{"compound": "FeSe₂(101) covered by SrS(100)", "method": "r2SCAN+rVV10", "work of separation [J m⁻²]": 0.597, "smallest cross-interface atomic separation [Å]": 3.11, "interface dipole (ID) [eV]": -0.992}
{"compound": "AlP(110) covered by Pt(110)", "method": "r2SCAN+rVV10", "remark": "this method failed a lab check: work of separation", "work of separation [J m⁻²]": 3.48}
{"compound": "CrB-type HfNi", "system": "partner: GaN(10-10)", "method": "r2SCAN+rVV10 with HSE06's edges", "n-type Schottky barrier height on GaN(10−10) (r2SCAN+rVV10 with HSE06 band edges) [eV]": 0.63, "r2SCAN+rVV10 p-type SBH with GaN(10−10) using band edges from HSE06 [eV]": 2.61}
{"compound": "PbHg₃CdZn₄Sn₃O₁₆", "space_group": "P1", "method": "r2SCAN, without spin-orbit coupling, averaged at 300 K, over all directions", "average hole effective mass [m_0]": 5.37}
{"compound": "Fm-3m KF(100) on I4mm Pb2ZrTiO6(110) [perovskite (100)]", "method": "r2SCAN+rVV10 with HSE06 band edges", "valence-band offset (KF minus Pb₂ZrTiO₆) [eV]": -4.13}
{"compound": "Nb2GaN", "space_group": "P63/mmc", "method": "r2SCAN meta-GGA", "atomic volume [A^3/atom]": 13.8}
{"compound": "BAs(111)A contacted by Zr(0001), fit 3", "method": "r2SCAN+rVV10 with HSE06 band edges", "remark": "this method failed a lab check: a barrier's change between two metals on one substrate", "electron injection barrier [eV]": 0.833, "hole injection barrier [eV]": 0.921}
{"compound": "junction between In₀.₁₂₅Al₀.₈₇₅As and GaAs₀.₀₆₂₅Sb₀.₉₃₇₅, coherently strained to (001)-oriented InP", "method": "HSE06 + spin-orbit coupling", "conduction-band offset (GaAs₀.₀₆₂₅Sb₀.₉₃₇₅ minus In₀.₁₂₅Al₀.₈₇₅As) [eV]": 0.176, "valence-band offset (In₀.₁₂₅Al₀.₈₇₅As minus GaAs₀.₀₆₂₅Sb₀.₉₃₇₅) [eV]": -1.17, "calculated band gap of In₀.₁₂₅Al₀.₈₇₅As [eV]": 1.68, "calculated band gap of GaAs₀.₀₆₂₅Sb₀.₉₃₇₅ [eV]": 0.688}